Within HSE12+SOC, Ti3MoC4 (R-3m) is found to have a calculated band gap of 0.0 eV. Within r²SCAN+rVV10, Pt10PbGe (P-1) is found to have a calculated band gap of 0.0 eV. Within HSE06, ordered In0.5Al0.5MoO4 (P-3m1) ((0001) biaxial strain, ε = +1%) is found to have a calculated band gap of 4.1 eV. Within B3LYP, ordered Mg0.2Cd0.4Hg0.4Te (R3m) ((0001) biaxial strain, ε = -1%) (remark: doubtful: the k-mesh, or the interpolation on it, may be too coarse) is found to have a calculated band gap of 1.2 eV.